Simulation summary

- LiCuS (F-43m): DD-r2SCANH with spin-orbit coupling excess of the least direct gap over the band gap by DD-r2SCANH 0.00 eV
- ZnSiF6 (R-3): DD-r2SCANH with spin-orbit coupling excess of the least direct gap over the band gap by DD-r2SCANH 0.16 eV
- Li2GeSe3 (Imm2): DD-r2SCANH with spin-orbit coupling excess of the least direct gap over the band gap by DD-r2SCANH 0.08 eV
- GaPSe2S2 (C2): DD-r2SCANH with spin-orbit coupling excess of the least direct gap over the band gap by DD-r2SCANH 0.31 eV